First-principles data

## CaAg2O4 (I41/a), Ni on Ca's site
r2SCAN with HSE06 band edges results
(+2/+1) double donor level above the valence band: 0.59 eV
(+2/+1) double donor level below the conduction band: 1.89 eV
(+1/0) donor level above the valence band: 1.10 eV
donor ionization energy (+1/0): 1.38 eV

## BiRhS (P213), Br on S's site
HSE results
remark: further charges may be stable
(+1/0) donor level above the valence band: 0.94 eV
donor ionization energy (+1/0): 0.00 eV

## rhombohedral AlGaSb₂ (R3m), interstitial hydrogen atom
HSE results
(+1/-1) transition level above the valence band: 0.54 eV
(+1/-1) transition level below the conduction band: 0.51 eV

## 4H-carborundum, nickel atom occupying a carbon lattice site, at (0, 0, 0.19), Wyckoff 2a
DD-RSH-CAM results
(-1/-2) double acceptor level above the valence band: 3.33 eV
(-1/-2) double acceptor level below the conduction band: 0.03 eV